- dried amorphous SiO2 substrate with exposed, strained silicon sites and 1.4 × 10¹⁴ free OH groups per cm², Al atom (in CH3AlCl; bonded to C and Cl, and to O of the surface) of reacted AlMe2Cl (split into CH3AlCl (on O) and CH3 (on Si)), at a coverage of 0.69/nm²: r2SCAN+rVV10 (remark: one small patch, and a learned potential made the glass; the surface is metastable, as it has a lower form; other products may be lower) bond distance R(Al–C) 1.93 Å, bond distance R(Al–Cl) 2.10 Å, Al–O bond length to the surface 1.68 Å, vertical distance above the highest heavy atom of the adsorbate-free surface 0.4 Å